Task: estimate the DFT (r2SCAN) result for Bi3O4Cl [C2/c].
Answer: elastic stiffness constant C11 62.0 GPa, elastic stiffness constant C12 28.0 GPa, elastic stiffness constant C13 20.1 GPa, elastic stiffness constant C22 81.8 GPa, elastic stiffness constant C23 18.8 GPa and elastic stiffness constant C33 85.5 GPa